Calculated properties

* DyOs2 (P63/mmc, No. 194): r²SCAN interband ε2 (0.5 eV) 75, interband ε2 (0.75 eV) 61, interband ε2 (1 eV) 48, interband ε2 (1.25 eV) 35, interband ε2 (1.5 eV) 37, interband ε2 (2 eV) 36
* Ca2IrSi3 (Fmmm, No. 69): r²SCAN electrons per atom (filled shells, Ir 5d) 8.4, band centre from the Fermi level (filled shells, Ir 5d) -2.49 eV, electrons per atom (filled shells, Si 3p) 3.2, band centre from the Fermi level (filled shells, Si 3p) -3.06 eV
* CrLaO4Sr (I4mm, No. 107): r2SCAN+U electrons per atom (filled shells, O 2p) 5.0, band centre from the valence band top (filled shells, O 2p) -2.99 eV
* Cu2Te2Y7 (Imm2, No. 44): r²SCAN sizes of spin moments (with spin-orbit coupling, Y) 0.11 μB
* Ir3Ti4W (P4/mmm, No. 123): r²SCAN nearest neighbours (Ti–Ir) 2.65 Å, nearest neighbours (Ti–W) 2.69 Å
* Cs3Ca2USe6 (C2/m): r2SCAN+rVV10 nearest neighbours (U–Se) 2.78 Å, nearest neighbours (Ca–Se) 2.97 Å, nearest neighbours (Cs–Se) 3.54 Å
* δ-Ce11O20: r2SCAN+U magnetisation 0.10 T, spin polarisation at Fermi level 100 %
* RaGe6N8 (Imm2): HSE computed least direct gap 4.60 eV, computed band gap with spin-orbit coupling 4.21 eV, computed least direct gap with spin-orbit coupling 4.60 eV
* Au4Ga3SiSr2 (P-4m2, No. 115): r²SCAN (remark: metallic, and in good metals electrons carry most of the heat) bulk over shear modulus 2.84, longitudinal sound speed 3.53 km/s, transverse sound speed 1.73 km/s, mean sound speed 1.94 km/s, Debye temperature 209 K, minimum lattice thermal conductivity 0.51 W/(m K)
* AsLa2P3Pd4 (P-4m2, No. 115): HSE computed band gap 0.00 eV
* AgAl4La2Zn3 (P-4m2, No. 115): r²SCAN resistivity times mean free path along worst axis 20.8 ×10⁻¹⁶ Ω m²
* Na2Se4ThU (P2/m, No. 10): r2SCAN+rVV10 formation energy -1.63 eV per atom
* BaCo2O14P4 (P-1, No. 2): r2SCAN+U electron density of states mass 18 m_e, effective density of conduction states at 300 K 1.8e+21 per cm³, distance to the next conduction band of its spin 0.02 eV, hole mass 8.3 m_e, hole density of states mass 9.1 m_e, effective density of valence states at 300 K 6.9e+20 per cm³
* Bi-II: r2SCAN+rVV10 unscreened plasma energy of free electrons 9.02 eV, least unscreened plasma energy over polarisations 7.26 eV, lowest plasmon 14.91 eV, plasmonic quality −ε1/ε2 at 633 nm 1.2, sunlight absorbed by an opaque piece 19 %, daylight through a 10 nm film 21 %
* Al3Cu2NiSc2Y (Amm2, No. 38): r²SCAN (remark: metallic, and in good metals electrons carry most of the heat) bulk over shear modulus 2.14, longitudinal sound speed 5.83 km/s, transverse sound speed 3.13 km/s, mean sound speed 3.50 km/s, Debye temperature 403 K, minimum lattice thermal conductivity 1.0 W/(m K)
* CaMg2Ge2 (I4/mmm): r²SCAN bulk modulus 53 GPa